DFT results

We ran r2SCAN meta-GGA on a tellurium divacancy (V<sub>Te</sub>–V<sub>Te</sub>) in CdTe (charge state 0) (remark: such values missed their lab check, which had only other elements) and found that its initial-state Te 3d BE shift vs. the perfect crystal (avg. of 2 atoms, 5.1 Å from defect center) is -0.05 eV, its initial-state Te 3d BE shift vs. the perfect crystal (avg. of 2 atoms, 5.4 Å from defect center) is -0.15 eV, its initial-state Cd 3d core-level binding energy shift relative to the pristine crystal for an atom 5.6 Å from the defect center is 0.37 eV, its initial-state Te 3d core-level binding energy shift relative to the pristine crystal for an atom 6.4 Å from the defect center is 0.06 eV and its initial-state Te 3d BE shift vs. the perfect crystal (avg. of 2 atoms, 6.8 Å from defect center) is -0.18 eV.